Calculations on Pt_Hf in HfO4Zr in Pc (polar orthorhombic phase, Hf and Zr in alternate (001) planes, charge -3, spin 1/2, about C1 symmetry, nucleus: O with 1 Pt at 2.00 Å, 2 Zr at 2.04 to 2.44 Å and 1 Hf at 2.20 Å, 2.0 Å from the atom with the most spin, mean of 2 alike) with HSE06 hybrid DFT (remark: this charge is never the stable one) yield a N_p↑ − N_p↓ in the atom's PAW sphere of 0.005 electrons.